Calculations on breakdown of COOH already adsorbed on rhodium (111) into CO* and OH* with r²SCAN+rVV10//rev-vdW-DF2 (remark: not checked against measurements; the slab's lower magnetic state isn't used) yield a reaction energy relative to isolated adsorbed species, without coadsorbate interactions of -0.62 eV.
Calculations on the reaction HfCp(NMe2)3 → C11H22HfN3* + H* (by C-H scission; HfCp(NMe2)3 = (cyclopentadienyl)tris(dimethylamido)hafnium) at a full inhibitor layer of 1,3-dimethylimidazol-2-ylidene (bound by IMe → C5H7N2* + ½ H2; 3.4 per nm²), less one molecule per cell, on bare copper(111) (1.48 nm² supercell) with optB88-vdW//r²SCAN+rVV10 (remark: not checked against measurements; a product has no bond to the surface, and might desorb; the inhibitors move aside, over an unknown barrier) yield a ΔE_rxn (separated reactants → adsorbed products) of 0.34 eV.
Calculations on the reaction Ir(Me-amd)* + O* → Ir* + CH3NC(CH3)(O)NCH3* on Ir(111) (Me-amd: N,N'-dimethylacetamidinate) with rev-vdW-DF2 (remark: this method puts whole depositions too far uphill) yield a reaction energy relative to isolated adsorbed species, without coadsorbate interactions of 1.17 eV.
With rev-vdW-DF2, we obtain for the Mo(110) surface reaction step MoO2F2(s) + BH2(s) → MoO2F(s) + BH2F(s), with (s) denoting an adsorbed surface species (remark: this method puts whole depositions too far uphill) a reaction energy relative to isolated adsorbed species, without coadsorbate interactions of 0.01 eV.
With rev-vdW-DF2//r²SCAN+rVV10, we obtain for the etch step *RuOCl2 + *Cl → RuOCl3(g) (the Ru is an adatom, and takes Cl from the terrace) on Cl-covered Ru(0001) (1.0 Cl atoms per nm² on the terrace) (1.01 nm² surface cell) (remark: not checked against measurements; the open-shell product is less sure) a reaction energy to the separated products of 5.95 eV and an E_des of the product from its lowest-energy adsorbed state found of 5.73 eV.
With optB88-vdW//rev-vdW-DF2, we obtain for the dissociation of adsorbed CHNH into adsorbed CH and NH on the Si-terminated (112) surface of tetragonal WSi2 (remark: not checked against measurements; the surface itself rearranges) a reaction energy relative to isolated adsorbed species, without coadsorbate interactions of -1.22 eV.
With optB88-vdW//rev-vdW-DF2, we obtain for the W(110) surface reaction step WOCl4(s) + SiH3(s) → WOCl3(s) + SiH3Cl(s), with (s) denoting an adsorbed surface species (remark: this method puts whole depositions too far uphill) a reaction energy relative to isolated adsorbed species, without coadsorbate interactions of -0.41 eV.
With optB88-vdW//r²SCAN+rVV10, we obtain for the reaction O-H* + HfI4 → O-HfI3* + HI at a full inhibitor layer of acetylacetone (enol) (bound by Hacac + OH* → C5H7O2* + H2O; 3.3 per nm²), less one molecule per cell, on amorphous HfO2 film surface with an areal OH density of 6.7/nm² (1.19 nm² supercell) (remark: not checked against measurements; one patch of a glass that a learned potential made) a ΔE_rxn (separated reactants → adsorbed products) of -1.65 eV.
Calculations on the dissociation of adsorbed CH3NH2 into adsorbed CH3 and NH2 on the Si-terminated (112) surface of tetragonal MoSi2 with optB88-vdW//rev-vdW-DF2 (remark: not checked against measurements) yield a reaction energy relative to isolated adsorbed species, without coadsorbate interactions of -1.24 eV.
With ωB97M-V//r²SCAN+rVV10, we obtain for the reaction [C2H2N3]* + Ru(tmm)(CO)3 → [C2H2N3]Ru(tmm)(CO)2* + CO (Ru(tmm)(CO)3 = tricarbonyl(trimethylenemethane)ruthenium) at a full inhibitor layer of 1,2,4-triazole (bound by triazole + OH* → C2H2N3* + H2O; 3.4 per nm²), less one molecule per cell, on amorphous SiO2 with 4.1 OH per nm² (1.45 nm² cell) (remark: not checked against measurements; one patch of a glass that a learned potential made; the slab has a lower form) a ΔE_rxn (separated reactants → adsorbed products) of 0.11 eV and a ΔEr for non-interacting reactants going to non-interacting products of 0.33 eV.
With optB88-vdW//rev-vdW-DF2, we obtain for the transfer of one CH3CH(CH3)O ligand from adsorbed Al(CH3CH(CH3)O)(C2H5) to the Al-terminated γ-TiAl(110) surface to leave adsorbed Al(C2H5) (remark: this method puts whole depositions too far uphill) a reaction energy relative to isolated adsorbed species, without coadsorbate interactions of 0.23 eV.
Calculations on *CH3NH2 → *CH2NH2 + *H on Mo3Si(110) (Si-terminated) with optB88-vdW//rev-vdW-DF2 (remark: not checked against measurements) yield a reaction energy relative to isolated adsorbed species, without coadsorbate interactions of 0.49 eV.
Calculations on the H2O* + I* -> HI* + OH* step on the Al-terminated θ-CuAl2(001) slab with RPBE//rev-vdW-DF2 (remark: not checked against measurements) yield a reaction energy relative to isolated adsorbed species, without coadsorbate interactions of 0.53 eV.
With r²SCAN+rVV10//rev-vdW-DF2, we obtain for the reaction Hdmap* → dmap* + H* on Ni(111) (Hdmap: 1-dimethylamino-2-propanol, dmap: 1-dimethylamino-2-propoxide) (remark: not checked against measurements) a reaction energy relative to isolated adsorbed species, without coadsorbate interactions of -1.24 eV.
With r²SCAN+rVV10, we obtain for the reaction [C5HF6O2]* + HfCp(NMe2)3 → NMe2* + [C5HF6O2]Hf(C5H5)(NMe2)2 (HfCp(NMe2)3 = (cyclopentadienyl)tris(dimethylamido)hafnium) at a full inhibitor layer of hexafluoroacetylacetone (enol) (bound by Hhfac + NH2* → C5HO2F6* + NH3; 1.7 per nm²) on a-Si3N4 with 4.3 NH2/nm² and 4.3 NH/nm² (1.16 nm² supercell) (remark: not checked against measurements; its edge-sharing tetrahedra may be unusually reactive; one patch of a glass that a learned potential made; the slab has a lower form) a ΔE_rxn (separated reactants → adsorbed products) of -0.95 eV and a ΔEr for non-interacting reactants going to non-interacting products of -0.73 eV.
Calculations on the reaction Al-N + HBr → Al-Br + H-N of one molecule with one Al-N bond in a-AlN (one site picked for a low TS, d(Al–N) = 1.86 Å, CN(attacked Al) = 4 N, CN(leaving N) = 4 Al, ∠Al–N–Al = 86°, 107°, 162° to the bond) with r²SCAN on r²SCAN+rVV10 geometries (remark: the same calculation in r2SCAN+rVV10 missed its lab check on reaction energies; a learned potential made the glass; other bonds change too; the search is unsure in glasses with a metal; the molecule falls apart with no barrier; the attacked bond doesn't fully break) yield an E(product) − E(empty glass) − E(free molecule) of 0.55 eV.